Relaxed structures from a DFT study of these cases:
- Si on Ga's site with added H near the interface of Al2O3 on cation-terminated In0.5Ga0.5As(001)
- Si on Ga's site near the interface of Al2O3 on cation-terminated In0.5Ga0.5As(001)

They can include metastable forms and reference structures, such as a clean host or a free molecule. Learned potentials proposed many of the starting structures, and made any amorphous part.

A periodic cell (Al58As48Ga27H2In28O98Si, charge +1), relaxed in r2SCAN:
262
Lattice="11.849 0 0 0 11.7451 0 0.4268 0.5867 31.418" pbc="T T T"
In 0.458 0.123 0.05
In 6.531 5.632 0.012
Ga 9.098 3.139 0.092
O 7.896 10.616 0.115
Ga 2.659 3.31 0.229
In 11.438 6.609 0.263
In 6.143 0.067 0.447
Ga 8.984 9.287 0.836
Ga 2.91 9.179 0.852
As 4.396 4.732 1.51
As 7.663 1.81 1.657
As 10.271 4.711 1.654
As 7.551 7.469 1.737
As 1.694 1.663 1.82
As 1.561 7.466 1.823
As 10.563 10.778 1.884
As 4.44 10.625 2.001
In 0.065 3.216 3.11
In 5.941 3.264 3.073
Ga 9.038 0.363 3.222
Ga 3.123 6.077 3.179
Ga 8.901 6.072 3.235
In 6.016 8.955 3.275
In 0.098 9.11 3.311
Ga 3.026 0.342 3.387
As 1.716 4.621 4.628
As 7.661 10.523 4.621
As 4.487 1.786 4.716
As 10.336 1.831 4.714
As 7.547 4.619 4.692
As 4.36 7.577 4.731
As 10.32 7.56 4.674
As 1.711 10.534 4.792
In 6.061 0.225 6.122
In 0.123 6.109 6.104
Ga 8.981 9.055 6.127
In 11.915 0.297 6.158
Ga 3.065 3.202 6.151
Ga 8.951 3.218 6.18
In 6.002 6.12 6.167
Ga 3.05 9.06 6.224
As 1.7 1.737 7.631
As 7.628 1.699 7.636
As 4.413 4.649 7.645
As 10.36 4.672 7.621
As 1.682 7.565 7.646
As 7.615 7.6 7.625
As 4.448 10.534 7.637
As 10.338 10.52 7.61
Ga 8.995 0.232 9.087
Ga 3.062 0.251 9.077
In 6.023 3.169 9.085
In 11.947 3.199 9.102
Ga 3.054 6.102 9.098
Ga 9.003 6.136 9.078
In 6.01 9.043 9.108
In 11.912 9.036 9.08
As 7.652 4.639 10.54
As 1.677 10.506 10.527
As 4.425 1.711 10.563
As 10.376 1.686 10.572
As 1.686 4.673 10.595
As 4.429 7.537 10.579
As 10.355 7.569 10.606
As 7.628 10.509 10.564
In 6.04 0.245 12.008
In 11.99 0.233 12.046
Ga 3.057 3.181 12.007
Ga 9.037 3.195 12.003
In 6.079 6.091 12.035
Ga 3.008 9.006 11.963
Ga 8.95 9.022 12.029
In 11.959 6.119 12.111
As 4.414 10.449 13.364
As 1.736 1.722 13.501
As 7.638 1.749 13.492
As 4.473 4.604 13.479
As 10.299 10.521 13.505
As 10.397 4.579 13.559
As 7.666 7.533 13.562
As 1.654 7.669 13.583
Si 9.012 0.314 14.835
Ga 3.103 11.891 14.819
Ga 3.114 6.121 14.868
In 5.959 9.026 14.877
Ga 9.025 6.013 15.029
In 11.856 2.967 15.065
In 6.018 3.179 15.068
In 11.808 9.058 15.14
As 7.596 10.677 16.146
As 1.847 4.515 16.25
As 4.549 1.412 16.389
As 4.48 7.514 16.445
As 1.617 10.712 16.359
As 10.409 1.244 16.462
As 7.708 4.539 16.558
As 10.381 7.394 16.659
Ga 2.844 8.974 17.515
Ga 3.115 2.901 17.63
Ga 8.844 9.123 17.555
In 6.484 6.478 17.81
Ga 9.023 2.703 17.865
In 0.575 5.958 17.93
In 6.337 0.345 18.085
O 1.47 7.853 18.199
O 7.349 8.286 18.386
O 1.597 2.227 18.544
H 9.886 3.568 18.822
In 1.629 11.861 18.796
O 7.925 1.506 18.878
O 4.363 3.338 18.937
O 2.95 10.04 19.07
O 8.774 10.256 19.111
O 3.422 6.036 19.5
O 3.742 0.742 19.663
O 0.684 4.77 19.694
Al 0.956 8.423 19.749
O 5.816 10.528 19.655
Al 4.626 4.848 19.774
O 6.113 5.859 19.79
O 11.325 9.337 19.809
Al 7.25 9.43 19.77
Al 1.127 3.083 20.014
Al 10.245 10.777 20.121
O 11.871 11.743 20.133
Al 4.079 10.838 20.194
Al 4.284 2.255 20.577
O 11.849 7.154 20.635
Al 8.048 1.507 20.705
O 6.255 2.161 20.829
O 11.493 2.589 20.797
O 2.295 8.343 20.907
Al 3.158 6.844 20.98
O 9.66 0.582 21.051
O 2.57 3.043 21.06
Al 0.47 5.606 21.23
O 7.174 8.311 21.182
O 8.566 3.146 21.426
O 4.785 4.031 21.36
Al 6.229 6.761 21.355
Al 10.896 8.499 21.452
O 9.529 9.742 21.488
Al 11.49 0.943 21.687
O 3.266 10.61 21.84
Al 10.298 3.348 21.907
Al 6.697 3.706 21.851
O 7.411 11.939 21.871
O 2.14 5.71 21.954
O 4.588 6.984 21.982
O 4.331 1.195 22.156
O 10.94 5 22.172
O 6.947 5.466 22.332
O 1.317 0.984 22.415
Al 3.066 4.141 22.431
Al 2.171 9.278 22.433
O 9.829 7.489 22.479
Al 8.419 8.651 22.533
O 0.343 9.168 22.508
Al 6.027 1.096 22.557
Al 9.027 11.489 22.772
Al 2.913 12.103 22.864
O 10.889 11.522 23.068
O 11.043 2.366 23.201
O 6.55 2.707 23.297
Al 10.274 6.099 23.469
O 1.616 3.811 23.602
O 2.865 8.127 23.616
O 4.17 4.798 23.678
O 8.525 10.018 23.722
Al 1.113 2.114 23.809
Al 3.805 6.601 23.817
O 7.569 7.722 23.831
Al 11.852 10.317 23.848
O 8.861 1.206 23.891
Al 7.29 6.006 24.021
O 1.837 10.397 24.063
O 8.967 5.209 24.21
O 6.202 0.474 24.334
O 2.845 1.347 24.365
O 11.76 6.416 24.404
Al 7.357 1.8 24.555
Al 1.182 5.158 24.732
O 5.273 6.831 24.751
Al 10.336 1.69 24.851
Al 2.418 9.021 25.087
Al 8.164 8.963 25.125
O 12.117 1.479 25.212
Al 5.051 4.702 25.235
O 6.815 4.806 25.222
O 2.638 5.978 25.249
O 11.036 9.59 25.223
O 6.355 9.565 25.404
O 9.473 7.588 25.535
O 10.255 3.376 25.746
Al 8.554 4.156 25.685
Al 11.413 7.812 25.697
Al 6.093 11.257 25.826
Al 3.724 1.503 25.894
Al 5.401 8.181 25.911
O 7.843 2.535 26.03
O 4.648 3.068 25.953
O 9.76 0.515 26.229
O 1.256 8.348 26.196
O 3.736 8.789 26.209
O 1.041 4.335 26.301
O 4.591 11.829 26.52
O 8.603 9.716 26.709
Al 10.29 10.533 26.695
Al 0.755 1.073 26.828
O 4.544 5.387 26.905
Al 2.634 5.129 27.02
O 11.152 6.591 27.029
Al 9.385 6.668 27.041
O 12.105 11.2 27.048
O 2.41 1.513 27.119
Al 11.42 3.684 27.073
O 6.592 7.487 27.08
O 8.743 5.051 27.233
O 6.961 12.069 27.184
Al 8.475 1.289 27.331
Al 2.61 8.123 27.589
Al 4.875 3.686 27.726
O 11.556 2.088 27.85
O 1.928 6.479 27.972
Al 7.643 8.847 28.045
Al 5.616 6.348 28.126
O 3.119 3.831 28.203
O 10.836 9.461 28.196
Al 5.435 12.12 28.343
O 4.928 2.107 28.445
Al 12.116 6.222 28.431
O 4.182 7.586 28.391
O 6.073 9.724 28.449
O 8.828 2.671 28.51
O 6.29 4.628 28.461
O 8.878 7.471 28.461
Al 12.219 10.436 28.607
Al 8.034 4.225 28.705
O 11.753 4.512 28.672
O 1.969 9.549 28.677
Al 3.096 1.971 28.755
O 9.249 12.049 28.779
O 3.73 11.918 29.139
Al 10.554 1.431 29.204
Al 5.2 8.579 29.432
Al 10.009 8.484 29.453
O 8.455 9.509 29.524
O 6.189 7.123 29.745
O 11.443 7.194 29.668
O 11.748 11.791 29.706
Al 3.032 10.493 29.757
Al 8.092 11.171 29.772
O 6.54 12.05 29.818
O 1.725 2.145 29.905
Al 0.639 3.549 30.006
O 8.335 4.747 30.423
O 10.891 2.688 30.554
O 4.179 9.392 30.58
H 4.127 3.253 30.675
O 1.49 4.658 31.061
O 10.473 8.82 31.175
O 2.14 10.792 31.242

A periodic cell (Al58As48Ga27H2In28O98Si, charge -1), relaxed in r2SCAN:
262
Lattice="11.849 0 0 0 11.7451 0 0.4268 0.5867 31.418" pbc="T T T"
In 6.562 5.597 0.025
In 0.448 0.107 0.056
Ga 9.119 3.118 0.1
O 7.901 10.603 0.1
Ga 2.66 3.295 0.219
In 11.457 6.599 0.27
In 6.155 0.069 0.423
Ga 8.993 9.28 0.823
Ga 2.923 9.193 0.88
As 4.388 4.743 1.489
As 7.653 1.818 1.646
As 10.269 4.718 1.65
As 7.548 7.478 1.722
As 1.679 1.673 1.812
As 1.56 7.483 1.828
As 10.55 10.788 1.876
As 4.448 10.663 1.996
In 0.068 3.239 3.108
In 5.931 3.286 3.06
Ga 9.028 0.384 3.208
Ga 3.126 6.098 3.167
Ga 8.898 6.097 3.225
In 6.021 8.983 3.26
In 0.092 9.134 3.308
Ga 3.02 0.378 3.378
As 1.705 4.665 4.609
As 7.65 10.566 4.601
As 4.467 1.832 4.699
As 10.313 1.871 4.684
As 7.528 4.659 4.664
As 4.345 7.622 4.698
As 10.302 7.598 4.655
As 1.695 10.581 4.768
In 6.05 0.28 6.098
In 11.894 0.352 6.132
Ga 3.052 3.26 6.139
In 0.111 6.16 6.088
In 5.984 6.169 6.141
Ga 8.968 9.106 6.112
Ga 8.937 3.269 6.155
Ga 3.04 9.116 6.196
As 1.663 1.811 7.587
As 7.59 1.782 7.595
As 4.389 4.722 7.617
As 10.335 4.732 7.582
As 1.659 7.64 7.603
As 7.583 7.665 7.581
As 4.434 10.597 7.59
As 10.314 10.59 7.575
Ga 3.04 0.332 9.017
Ga 8.952 0.314 9.041
Ga 8.972 6.208 9.036
In 6.014 3.27 9.077
In 11.93 3.283 9.085
Ga 3.029 6.193 9.07
In 5.985 9.11 9.083
In 11.906 9.127 9.053
As 4.367 1.818 10.485
As 10.309 1.788 10.496
As 7.612 4.769 10.524
As 4.391 7.631 10.546
As 10.312 7.664 10.522
As 1.695 10.592 10.47
As 7.585 10.603 10.506
As 1.651 4.792 10.554
In 5.942 0.324 11.927
In 11.953 0.33 11.913
Ga 3.059 3.329 11.968
Ga 8.988 3.294 11.977
Ga 2.995 9.1 11.972
Ga 8.916 9.112 11.964
In 6.038 6.229 12.054
In 11.899 6.245 12.067
As 1.666 1.838 13.335
As 7.526 1.826 13.354
As 4.378 10.559 13.372
As 10.356 10.571 13.361
As 4.466 4.714 13.481
As 10.335 4.733 13.501
As 7.61 7.727 13.544
As 1.59 7.78 13.551
Si 9.001 0.379 14.575
Ga 3.029 0.355 14.724
Ga 3.09 6.265 14.838
In 11.99 3.216 14.943
Ga 8.885 6.131 15.014
In 6.006 9.284 14.983
In 6.056 3.297 15.121
In 11.75 9.163 15.158
As 9.828 2.102 15.92
As 4.496 1.488 16.249
As 7.757 10.953 16.207
As 1.864 4.681 16.299
As 1.529 10.909 16.322
As 4.41 7.708 16.402
As 7.772 4.656 16.618
As 10.297 7.489 16.644
Ga 2.683 9.073 17.427
Ga 3.09 2.905 17.549
Ga 8.728 9.156 17.63
In 6.361 6.51 17.728
Ga 9.456 0.796 17.837
In 0.439 6.052 17.953
O 1.453 7.864 18.183
O 7.176 8.325 18.324
In 6.155 0.445 18.383
H 10.499 11.47 18.369
O 1.568 2.272 18.511
In 1.552 11.921 18.843
O 4.317 3.246 18.942
O 8.242 1.413 18.992
O 2.532 9.963 19.183
O 8.63 10.118 19.29
O 3.431 5.971 19.524
O 0.652 4.774 19.68
Al 1.126 8.6 19.741
O 3.576 0.598 19.755
Al 4.635 4.772 19.759
O 6.097 5.813 19.762
Al 7.038 9.317 19.823
O 11.351 9.32 19.816
Al 1.112 3.098 19.999
O 5.434 9.973 20.031
Al 10.252 10.734 20.132
Al 3.856 10.642 20.287
O 11.955 11.673 20.307
Al 4.22 2.176 20.554
O 11.974 7.19 20.626
Al 8.147 1.45 20.754
O 6.32 2.097 20.802
O 11.493 2.553 20.785
Al 3.207 6.805 20.993
O 2.38 8.317 21.009
O 2.547 3.014 21.063
O 9.729 0.524 21.165
Al 0.522 5.626 21.21
O 7.275 8.159 21.194
O 4.794 3.949 21.35
Al 6.255 6.678 21.337
Al 10.966 8.472 21.44
O 8.612 3.11 21.47
O 9.626 9.736 21.589
Al 11.513 0.915 21.764
Al 6.724 3.629 21.825
Al 10.338 3.329 21.914
O 7.45 11.875 21.888
O 2.18 5.675 21.975
O 4.627 6.91 22.023
O 3.165 10.591 21.971
O 4.349 1.183 22.148
O 11.012 4.976 22.166
O 6.981 5.38 22.311
Al 3.096 4.099 22.427
O 1.331 0.99 22.484
Al 6.054 1.037 22.514
O 9.894 7.436 22.476
Al 8.472 8.581 22.531
Al 2.163 9.221 22.545
O 0.354 9.133 22.568
Al 9.064 11.399 22.795
Al 2.933 12.13 22.87
O 11.066 2.344 23.217
O 6.56 2.646 23.282
O 10.913 11.53 23.255
Al 10.335 6.048 23.459
O 1.649 3.782 23.628
O 4.192 4.749 23.687
O 2.882 8.067 23.701
Al 3.834 6.548 23.801
O 7.599 7.633 23.838
O 8.525 9.939 23.754
O 8.857 1.144 23.907
Al 1.14 2.101 23.859
Al 11.854 10.249 23.928
Al 7.388 5.908 23.974
O 9.038 5.124 24.193
O 1.799 10.301 24.21
O 6.193 12.165 24.329
O 2.881 1.325 24.394
O 11.786 6.368 24.443
Al 7.354 1.744 24.546
Al 10.365 1.573 24.817
Al 1.211 5.111 24.757
O 5.247 6.761 24.813
Al 8.162 8.876 25.136
Al 5.077 4.72 25.25
O 6.856 4.77 25.21
Al 2.413 8.939 25.176
O 12.143 1.47 25.256
O 2.666 5.906 25.298
O 11.025 9.498 25.285
O 6.344 9.494 25.419
O 9.465 7.507 25.567
Al 8.58 4.081 25.682
Al 11.413 7.738 25.74
O 10.253 3.286 25.763
Al 6.101 11.198 25.812
Al 3.759 1.479 25.912
Al 5.39 8.118 25.943
O 7.83 2.475 26.038
O 4.672 3.055 25.97
O 9.774 12.184 26.234
O 1.045 4.279 26.323
O 1.252 8.258 26.282
O 3.735 8.724 26.298
O 4.611 11.789 26.533
O 8.592 9.638 26.73
Al 10.279 10.462 26.718
Al 0.776 1.014 26.852
Al 2.645 5.074 27.04
O 4.565 5.351 26.956
O 2.431 1.466 27.132
Al 11.425 3.608 27.069
O 11.143 6.52 27.063
Al 9.379 6.597 27.069
O 6.576 7.44 27.126
O 12.118 11.143 27.073
O 8.747 4.977 27.241
O 6.976 11.998 27.18
Al 8.485 1.226 27.313
Al 4.893 3.644 27.737
Al 2.605 8.05 27.661
O 11.573 2.026 27.877
O 1.932 6.399 28.028
Al 7.632 8.782 28.065
O 3.134 3.776 28.222
Al 5.614 6.301 28.177
O 10.831 9.412 28.224
Al 5.441 12.065 28.328
O 4.944 2.058 28.447
O 8.843 2.601 28.525
O 6.304 4.576 28.501
Al 12.112 6.151 28.457
O 8.874 7.405 28.488
O 4.168 7.521 28.482
O 6.071 9.68 28.482
Al 12.213 10.388 28.634
Al 8.047 4.162 28.713
O 11.735 4.444 28.679
O 1.96 9.494 28.733
Al 3.113 1.926 28.762
O 9.253 11.981 28.768
O 3.739 11.873 29.143
Al 10.536 1.386 29.208
Al 10.005 8.429 29.468
Al 5.203 8.542 29.474
O 8.447 9.45 29.546
O 11.434 7.136 29.686
O 11.737 11.746 29.727
O 6.211 7.095 29.776
Al 3.035 10.46 29.778
Al 8.084 11.119 29.758
O 6.543 12.013 29.806
O 1.74 2.099 29.916
Al 0.642 3.495 30.002
O 8.358 4.71 30.422
O 10.898 2.639 30.57
O 4.19 9.376 30.616
H 4.142 3.232 30.683
O 1.488 4.627 31.038
O 10.492 8.804 31.177
O 2.151 10.791 31.261

A periodic cell (Al58As48Ga27H2In28O98Si, charge +1), relaxed in HSE06:
262
Lattice="11.849 0 0 0 11.7451 0 0.4268 0.5867 31.418" pbc="T T T"
In 6.509 5.636 0.022
In 0.499 0.101 0.068
Ga 9.085 3.129 0.076
O 7.875 10.582 0.125
Ga 2.663 3.304 0.237
In 11.417 6.607 0.27
In 6.147 0.046 0.462
Ga 2.928 9.157 0.842
Ga 8.971 9.266 0.842
As 4.401 4.724 1.53
As 7.659 1.8 1.663
As 10.268 4.699 1.655
As 1.695 1.663 1.835
As 1.551 7.464 1.826
As 7.538 7.455 1.757
As 10.564 10.765 1.88
As 4.445 10.611 2.013
In 0.063 3.217 3.118
In 5.948 3.258 3.083
Ga 9.042 0.359 3.225
Ga 3.116 6.078 3.187
Ga 8.904 6.064 3.243
In 6.018 8.952 3.294
In 0.099 9.11 3.317
Ga 3.03 0.338 3.396
As 1.703 4.628 4.641
As 7.654 10.53 4.636
As 4.489 1.79 4.725
As 10.339 1.833 4.721
As 7.542 4.621 4.702
As 4.357 7.581 4.743
As 10.322 7.564 4.681
As 1.703 10.54 4.798
In 6.058 0.236 6.136
In 0.118 6.122 6.12
Ga 8.981 9.062 6.137
In 11.918 0.308 6.165
Ga 3.063 3.211 6.16
Ga 8.95 3.225 6.189
In 6.001 6.128 6.173
Ga 3.049 9.074 6.232
As 1.698 1.746 7.644
As 7.614 1.719 7.648
As 10.353 4.687 7.635
As 7.606 7.611 7.636
As 10.337 10.541 7.617
As 4.414 4.666 7.653
As 1.671 7.591 7.656
As 4.445 10.552 7.653
Ga 3.063 0.272 9.105
Ga 8.988 0.252 9.092
In 6.023 3.199 9.101
In 11.944 3.213 9.101
Ga 3.053 6.131 9.099
Ga 8.991 6.152 9.098
In 6.009 9.063 9.115
In 11.915 9.075 9.091
As 4.438 1.742 10.589
As 10.364 1.716 10.573
As 1.674 4.701 10.58
As 7.63 4.668 10.58
As 4.429 7.566 10.586
As 10.352 7.608 10.604
As 1.657 10.547 10.564
As 7.619 10.534 10.573
In 6.058 0.276 12.033
Ga 3.056 3.236 12.002
Ga 9.034 3.215 12.024
Ga 3.007 9.034 11.974
Ga 8.939 9.048 12.04
In 11.957 0.284 12.072
In 6.054 6.131 12.074
In 11.953 6.153 12.086
As 4.404 10.5 13.368
As 1.684 1.821 13.493
As 7.677 1.756 13.547
As 4.444 4.643 13.51
As 10.299 10.538 13.537
As 10.374 4.653 13.552
As 7.659 7.573 13.583
As 1.661 7.657 13.568
Ga 3.092 12.013 14.757
Ga 3.064 6.124 14.941
In 6.013 9.139 14.876
Si 8.997 12.016 14.898
In 5.988 3.187 15.056
In 11.943 3.216 15.074
Ga 9.036 6.072 15.076
In 11.81 9.005 15.099
As 1.619 10.709 16.218
As 7.518 10.8 16.27
As 4.507 1.466 16.36
As 10.34 1.534 16.427
As 4.52 7.583 16.38
As 7.655 4.559 16.547
As 1.761 4.704 16.49
As 10.401 7.435 16.694
Ga 2.916 9.06 17.424
Ga 8.799 9.122 17.501
Ga 3.066 2.917 17.65
In 6.422 6.468 17.809
In 0.45 0.469 18.029
Ga 8.853 2.791 17.977
O 1.536 8.017 18.153
In 6.067 0.445 18.323
In 0.543 6.192 18.33
O 7.367 8.217 18.347
O 1.592 2.142 18.576
O 7.842 1.495 18.927
O 4.336 3.349 18.946
H 9.765 3.601 18.938
O 2.837 10.03 19.089
O 8.772 10.184 19.099
O 3.367 6.03 19.517
O 4.322 0.729 19.608
Al 1.375 8.99 19.598
O 5.76 10.315 19.634
Al 7.241 9.327 19.744
O 0.73 4.633 19.773
Al 4.58 4.852 19.797
O 6.067 5.853 19.781
O 11.535 9.366 19.841
O 11.649 11.799 19.929
Al 1.16 2.966 20.082
Al 10.21 10.659 20.131
Al 4.053 10.813 20.149
O 11.823 6.975 20.457
Al 4.388 2.266 20.598
Al 8.032 1.489 20.76
O 11.48 2.517 20.826
O 6.293 2.221 20.89
O 2.299 8.332 20.947
Al 3.115 6.818 21.008
O 9.589 0.497 21.113
O 2.617 2.945 21.087
O 7.209 8.227 21.167
Al 0.472 5.528 21.258
Al 11.035 8.353 21.331
O 4.771 4.034 21.376
Al 6.219 6.726 21.358
O 9.606 9.532 21.379
O 8.592 3.111 21.485
Al 11.439 0.866 21.644
O 3.22 10.632 21.793
Al 6.731 3.697 21.91
O 7.365 11.943 21.92
Al 10.315 3.299 21.951
O 2.137 5.669 21.993
O 4.575 6.933 21.979
O 4.331 1.203 22.178
O 10.974 4.924 22.237
O 6.952 5.447 22.345
O 1.273 0.935 22.383
Al 3.082 4.094 22.443
O 9.925 7.4 22.455
Al 8.52 8.557 22.477
O 0.369 9.055 22.514
Al 2.186 9.259 22.466
Al 6.008 1.093 22.625
Al 9.005 11.503 22.806
Al 2.894 12.112 22.824
O 10.89 11.433 23.001
O 11.031 2.316 23.245
O 6.555 2.696 23.351
Al 10.294 6.051 23.5
O 1.625 3.754 23.606
O 2.911 8.106 23.622
O 8.578 9.964 23.644
O 4.18 4.762 23.695
Al 1.066 2.066 23.793
Al 3.832 6.567 23.813
O 7.629 7.694 23.809
Al 11.834 10.226 23.805
O 8.871 1.166 23.949
Al 7.287 5.997 24.04
O 1.821 10.336 24.05
O 8.965 5.186 24.236
O 6.205 0.466 24.381
O 2.818 1.29 24.36
O 11.777 6.369 24.435
Al 7.367 1.779 24.597
Al 1.205 5.118 24.727
O 5.313 6.823 24.724
Al 10.33 1.694 24.916
Al 8.201 8.947 25.08
Al 2.428 8.983 25.084
O 12.11 1.464 25.232
Al 5.057 4.652 25.241
O 6.815 4.787 25.235
O 2.653 5.95 25.243
O 11.05 9.564 25.227
O 6.384 9.555 25.388
O 9.5 7.568 25.533
Al 8.555 4.154 25.713
Al 11.429 7.779 25.7
O 10.262 3.375 25.786
Al 3.716 1.47 25.887
Al 5.424 8.17 25.891
Al 6.111 11.234 25.866
O 7.865 2.527 26.05
O 4.641 3.035 25.964
O 1.271 8.323 26.201
O 3.753 8.765 26.2
O 9.771 0.512 26.283
O 1.055 4.318 26.307
O 4.607 11.822 26.542
O 8.622 9.706 26.673
Al 10.311 10.516 26.69
Al 0.762 1.059 26.837
O 4.547 5.368 26.894
Al 2.639 5.115 27.016
O 11.158 6.582 27.048
Al 9.394 6.666 27.045
O 2.415 1.493 27.122
Al 11.443 3.675 27.093
O 6.593 7.479 27.076
O 12.117 11.187 27.054
O 8.729 5.064 27.249
O 6.976 12.065 27.215
Al 8.483 1.303 27.38
Al 2.626 8.104 27.584
Al 4.868 3.677 27.733
O 11.574 2.078 27.871
O 1.94 6.466 27.973
Al 7.655 8.852 28.019
Al 5.614 6.344 28.119
O 3.118 3.82 28.203
O 10.847 9.463 28.201
Al 12.13 6.217 28.441
O 4.189 7.572 28.389
O 6.084 9.711 28.433
Al 5.439 12.131 28.358
O 4.928 2.11 28.47
O 8.765 2.693 28.525
O 6.268 4.633 28.471
O 8.883 7.481 28.454
Al 0.394 10.416 28.602
Al 8.008 4.243 28.717
O 11.772 4.505 28.684
O 1.989 9.537 28.671
Al 3.099 1.964 28.756
O 9.26 12.085 28.84
O 3.737 11.913 29.141
Al 10.623 1.385 29.238
Al 10.01 8.486 29.447
Al 5.215 8.57 29.415
O 8.466 9.525 29.493
O 6.188 7.114 29.749
O 11.463 7.198 29.675
Al 3.051 10.481 29.749
O 11.794 11.762 29.72
Al 8.088 11.174 29.779
O 6.532 12.038 29.839
O 1.734 2.133 29.916
Al 0.648 3.536 30.017
O 8.312 4.758 30.442
O 10.896 2.678 30.555
O 4.197 9.38 30.57
H 4.142 3.253 30.687
O 1.493 4.639 31.076
O 10.445 8.791 31.179
O 2.167 10.779 31.238
